Calculated properties

Calculations on a zincblende ZnS(110) slab (d_slab = 9.5 Å) with r2SCAN meta-GGA yield an average nearest-neighbor distance of 2.287 Å, a slab thickness between the outermost nuclei of 7.882 Å and a shortest interatomic distance of 2.251 Å. With r2SCAN+rVV10, we obtain for a full-Heusler VMn2Al(110) slab (d_slab = 4.1 Å) (remark: doubtful) an average DOS within approximately ±0.2 eV of the Fermi level of 0.545 states/eV per atom, a near-E_F spin polarization of -29.76 % and a largest atomic spin magnetic moment of 3.196 μ_B. Calculations on a Co1 Ga3(100) slab [P4_2/mnm] (d_slab = 15.7 Å) with DFT (PBE) yield an average nearest-neighbor distance of 2.377 Å, a slab thickness between the outermost nuclei of 14.66 Å and a shortest interatomic distance of 2.309 Å. Calculations on a substitutional bismuth impurity at the germanium site (site 1 of 3) in Ge3 N8 Si3 [Pm] (substitution level 1/6) with HSE03 (remark: doubtful: a missing or small moment may come from starting with too little spin, or none) yield a theoretical width of the largest electronic gap close to E_F of 1.812 eV, a theoretical E_gap (HOMO-LUMO) of 0.000 eV, a total spin magnetic moment of the cell of 0.000 μ_B and a largest atomic spin magnetic moment of 0.000 μ_B. With rev-vdW-DF2, we obtain for a neutral Sb-on-Sc antisite in ScGe2SbTe5 [P3m1] (36-atom cell, from the pure elements) a defect formation enthalpy ΔH_f of 2.73 eV. With DFT (PBEsol), we obtain for a Mo1 P2(010) slab [Cmc2_1] (d_slab = 22.5 Å) (remark: doubtful: it includes the strain energy of another functional's geometry) a γ_surf of 1.58 J/m². Calculations on a substitutional cadmium impurity at the gallium site in A15 Nb3Ga [Pm-3n] (x_Cd = 12.5%) with DFT (PBEsol) yield an average DOS within approximately ±0.4 eV of the Fermi level of 1.230 states/eV per atom. Calculations on TiVMo6N8 [P-3m1] with r2SCAN meta-GGA (remark: doubtful: it includes the strain energy of another functional's geometry) yield a heat of formation of -0.75 eV atom⁻¹. Calculations on a substitutional zirconium impurity at the scandium site (site 2 of 3) in Ga1 N7 Sc6 [Immm] (x_Zr = 16.7%) with DFT (PBEsol) yield a cell parameter a of 3.152 Å, a b lattice parameter of 4.467 Å, a lattice parameter c of 22.00 Å, a mean distance between the dopant and its 6 nearest neighbours of 2.234 Å and a change in cell volume per atom of 0.805 %. With r2SCAN+rVV10, we obtain for the neutral thallium vacancy in F6 Si1 Tl2 [Fm-3m] (36-atom supercell) a total spin magnetic moment of the cell of 1 μ_B and a largest atomic spin magnetic moment of 0.378 μ_B. With DFT (PBE), we obtain for Na2 Nb1 O6 Ta1 [R3] a C44 of 43.38 GPa, a highest phonon frequency at q = 0 for the cell used in the calculation of 897.5 cm⁻¹, a ν (Hill average) of 0.288, an isotropic aggregate V_P of 5.746 km/s, an aggregate shear-wave velocity V_S of 3.138 km/s and a Debye temperature from elastic constants of 451.6 K. With SCAN, we obtain for a 2D sheet of Mo1 S2 Te2 W1 [Cm] (layer number N = 1) an E_vac − E_VBM of 5.24 eV.